Formula	Symmetry	Case	Method	Remark	Average volume per atom [Å³ per atom]
Ag2Ga2ScSr	P-3m1	-	SevenNet-l3i5 (machine-learned potential)	-	22.8
AuGaS2	I-42d	-	HSE06	-	21.2
Mo4NiRu	P3m1	-	PBEsol	-	14.4
GeSe2	P41212	-	HSE06	-	28.3
NiPtW2	I4/mmm	-	MACE-MPA-0 (machine-learned potential)	-	14.6
As2Te5	C2/m	(100) biaxial strain, ε = +1%	r2SCAN+D3(BJ)	-	31.8
SnGeAs4Te8	C2/m	-	rev-vdW-DF2	-	28.5
AgAuSiTe4Zn	I-4	-	r2SCAN	-	29.6
Co2Pt3Ni2	Cm	-	EAM (force field)	-	12.5
UCo2In	Fm-3m	-	PBEsol	-	15.9
Co5Ni2Pt	I4/mmm	-	HSEsol	doubtful: the run may have ended in a false, metastable or unconverged electronic or spin state	11.4
Ba2Cl2PTl	P-6m2	-	rev-vdW-DF2	-	35.2
CGe7Si2	R3m	external pressure of 3 GPa	PBEsol	-	19.2
ZnAlInS2Te2	C2	-	r2SCAN	-	27.7
CoMoNi2Si4W	C2	external pressure of 4 GPa	PBEsol	-	13.5
Ag2CoO2Se2Sr2	I4/mmm	-	SevenNet-l3i5 (machine-learned potential)	-	18.7